Calculated properties

In8Al4P10SbAs (Cm) by SCAN (remark: doubtful: it includes the strain energy of another functional's geometry) => In$_{4}$Al$_{2}$P$_{5}$As–In$_{4}$Al$_{2}$P$_{5}$Sb mixing energy (Pm endmembers as reference) 1.133 meV atom⁻¹